First-principles data

At the ωB97X-D3(BJ) level, the transition state of the gas-phase ligand exchange Pt(acac)2 + SiH(CH3)3 → PtH(acac) + Si(CH3)3(OC(CH3)(CHC(CH3)(O))) (singlet path, step 1 of 2; acac: acetylacetonate) shows a length of the Pt–O bond that is cleaved in the reaction of 1.99 angstrom, a Mayer bond order of the reaction's scissile Pt–O bond of 0.78, a length of the Si–H bond that is cleaved in the reaction of 1.52 angstrom, a Mayer bond order of the reaction's scissile Si–H bond of 0.70, a separation of the platinum and hydrogen atoms between which the reaction forms a bond of 1.86 angstrom and a MBO of the Pt–H bond that forms in the reaction of 0.27.